A lattice S atom given an initial recoil energy in molybdenum disulfide (2H polytype, bonded to 3 Mo, 150-atom cell at 0 K, at r2SCAN+rVV10's lattice, kicked along [-1 0.04 0.96 0.42], 4° from pointing at a bonded neighbour, on a line that passes 0.2 Å from the Mo atom 2.4 Å ahead, one trajectory after a recoil of 24.8 eV) was studied in r2SCAN molecular dynamics, where its time of the highest potential energy equals 111.7 fs, its distance of the struck atom from its site (at the highest potential energy) equals 3.06 Å, its closest Mo-Mo approach in the cell equals 2.48 Å, its closest Mo-S approach in the cell equals 1.49 Å and its closest S-S approach in the cell equals 1.81 Å.